CH3NH2 adsorbed on the N/Ti termination of TiN(100) by rev-vdW-DF2 => shortest bond from adsorbate N to surface Ti 2.29 Å, C-H bond length within the adsorbate 1.10 Å, C-N bond length within the adsorbate 1.48 Å, N-H bond length within the adsorbate 1.02 Å
HNMe2 adsorbed on fluorinated rutile TiO2(110), with 5.2 terminal F and 5.2 bridging F per nm², coverage 0.87 per nm², intact by r2SCAN+rVV10 (remark: the surface is metastable, as it has a lower form) => shortest bond from adsorbate N to surface Ti 2.34 Å, largest change in C-N bond length on adsorption 0.029 Å, largest change in C-H bond length on adsorption -0.010 Å